First-principles data

r2SCAN run on orthorhombic Nb6SrO16 (Amm2) finished: Psp = 19.4 μC cm⁻², ferroelectric switching barrier (upper bound) = 39.1 meV atom⁻¹, upper limit on the depth of the polar energy well = 22.5 meV atom⁻¹, upper limit of the intrinsic coercive field = 60.0 MV/cm, energy of the nonpolar reference structure relative to the polar phase = 27.9 meV atom⁻¹
r2SCAN run on hexagonal CuDy3GeS7 (P6_3), evaluated at temperature T = 600 K finished: upper cut-off frequency enclosing 50% of the integrated spectral thermal conductivity κ(ω) = 36 cm⁻¹, upper cut-off frequency enclosing 90% of the integrated spectral thermal conductivity κ(ω) = 74 cm⁻¹